Computed values

Formula  Space group  Method  Result
cubic LuHgF₃  Pm3̄m  r²SCAN  mean atomic volume 16.7 Å3/atom
orthorhombic CaTa₂S₄  Pnnm  r²SCAN  K0 91 GPa